Calculated properties

With harmonic transition-state theory on optB88-vdW//rev-vdW-DF2, we obtain for the reaction Ru(dmbd)(CO)3* → Ru(CH3C(CH)C(CH2)CH3)(CO)3* + H* on Ru(10-11) (dmbd: 2,3-dimethylbutadiene) (remark: the same calculation in rev-vdW-DF2 missed its lab check on barriers; it probably has a faster way to split) a log10 of the forward rate constant in s⁻¹ (200 °C) of 10.7, a log10 of the forward rate constant in s⁻¹ (300 °C) of 11.1, a log10 of the forward rate constant in s⁻¹ (400 °C) of 11.5, a log10 of the backward rate constant in s⁻¹ (300 °C, per site at unit coverages) of 4.3 and a log10 of the reaction probability per collision from the gas (300 °C) of 0.0.
Calculations on the reaction MoO2Br2* + Al* → MoO2Br* + AlBr* on the Mo(111) surface with harmonic transition-state theory on RPBE//rev-vdW-DF2 yield a log10 of the forward rate constant in s⁻¹ (200 °C, per site at unit coverages) of 5.0, a log10 of the forward rate constant in s⁻¹ (300 °C, per site at unit coverages) of 6.3, a log10 of the forward rate constant in s⁻¹ (400 °C, per site at unit coverages) of 7.3 and a log10 of the backward rate constant in s⁻¹ (300 °C, per site at unit coverages) of 3.4.